Computed values

With ωB97M-V/SMD//B3LYP-D4, we obtain for the intermediate in the aqueous cleavage of the Si-Si bond of Si(OH)2F-SiH3 (a cluster model of silicon) by HF (3 further explicit waters, etchant at 1 mol/L, associative path; at this point: adduct) a Wiberg bond order (WBO) of the silicon–silicon bond to the leaving group of 0.89, a charge of the central Si in Knizia's intrinsic atomic orbital scheme of 1.59 e and an IAO atomic charge on the departing Si atom of 0.29 e.